Calculations on AgMn3(BO3)4 [R32, #155] with r2SCAN+U yield a worst-axis resistivity scaling figure of merit ρ_0 × λ of 143 ×10⁻¹⁶ Ω m² and a transport spin polarization of 100 %.